First-principles data

RhCo5 (P-62m) was studied in DFT (PBEsol), where its net magnetic moment μ equals 1.49 μB per atom.